Q: What does HSE12 give for NaLi2AcP2 (P-3m1) (-0.8% uniaxial strain along [0001])?
A: The theoretical Eg^dir is 2.106 eV and the median photon energy hν for optical transitions is 5.041 eV.